formula	symmetry	functional	remark	ΔHf [eV atom⁻¹]
ordered CdS0.2Se0.8	I-4	r2SCAN meta-GGA	-	-0.8
Al3Pd2Nb	P4/mmm	MS-PBEl	doubtful: it includes the strain energy of another functional's geometry	-0.8